crystal; system; functional; remark; result
Si(110) covered with hydrogen except at the reacting site; band of the bend of H bonded to two Si (one mode per cell) at the reacting site after the step SiH3* → SiH* + H2(g) (at two bonded surface atoms (Si-SiH3 and Si-H)), 1.3 nm² cell; r²SCAN+rVV10; "not checked against measurements; this method's intensities are noisy on Si and Ge, and weak ones by twofold or more; the product may have lower forms"; infrared intensity (per cell, field normal to the surface) 1.9 km/mol
amorphous SiO2 surface carrying 4.1 × 10¹⁴ OH/cm²; band of the O-H stretch of hydrogen-bonded OH bonded to Si (one mode per cell) at the reacting site after the step O-H* + O-SiMe2(NMe2)* → (O)2SiMe2* + HNMe2 (earlier: SiMe2(NMe2)2 binds at O-H and loses NMe2 as HNMe2), 1.5 nm² cell; DFT (PBEsol); "not checked against measurements; one small patch, and a learned potential made the glass; the product may have lower forms"; infrared intensity (per cell, field normal to the surface) 5.4 km/mol
hydroxyl-covered (0001) face of alpha-Al2O3 with 15.3 bridged OH groups/nm²; band of the umbrella of CH3 bonded to N (2 modes per cell) at the reacting site after the step O-H* + SiMe2(NMe2)2 → O-SiMe2(NMe2)* + HNMe2, 1.4 nm² cell; rev-vdW-DF2; "not checked against measurements; the product may have lower forms"; infrared intensity (per cell, field normal to the surface) 0.4 km/mol
pristine β-Si3N4(0001); "band of the C-C stretch of CH3 bonded to C (mixed with the rock of CH3 bonded to C; the lower in wavenumber of 2 such; one mode per cell) at the reacting site after the step Hf(NEtMe)4 → Hf(NEtMe)3* + NEtMe*, 1.5 nm² cell"; r²SCAN+rVV10; "not checked against measurements; the product may have lower forms"; infrared intensity (per cell, field normal to the surface) 11 km/mol
Ge(110) covered with hydrogen except at the reacting site; "band of the Si-H stretch of SiH bonded to Ge (mixed with the Ge-H stretch of GeH bonded to three Ge; one mode per cell) at the reacting site after the step SiH3* → SiH* + H2(g) (at two bonded surface atoms (Ge-SiH3 and Ge-H)), 1.4 nm² cell"; r²SCAN+rVV10; "not checked against measurements; this method's intensities are noisy on Si and Ge, and weak ones by twofold or more; the product may have lower forms"; infrared intensity (per cell, field normal to the surface) 0.1 km/mol
pristine Cu(111); "band of the C-C stretch of CH bonded to two C (mixed with the bend of CH bonded to two C; the 3rd highest in wavenumber of 3 such; one mode per cell) at the reacting site after the step aniline → NHPh* + H* (aniline dissociates at a bond to H), 0.9 nm² cell"; r²SCAN+rVV10; "not checked against measurements; the product may have lower forms"; infrared intensity (per cell, field normal to the surface) 0.0 km/mol
AlN(10-10), with one NH2 on each top Al and one H on each top N; band of the less bonded N-H stretch of hydrogen-bonded NH2 bonded to Al (one mode per cell) at the reacting site after the step N-H* + SiMe3(NMe2) → N-SiMe3* + HNMe2, 0.9 nm² cell; DFT (PBEsol); "not checked against measurements; the product may have lower forms; rough, from few k-points"; infrared intensity (per cell, summed over both in-plane directions) 120 km/mol
hydroxylated (-111) surface of monoclinic HfO2 with 2.3 terminal OH/nm² and 2.3 bridging OH/nm²; band of the torsion of OH bonded to Hf (3 modes per cell), 1.3 nm² cell; r²SCAN+rVV10; not checked against measurements; infrared intensity (per cell, field normal to the surface) 19 km/mol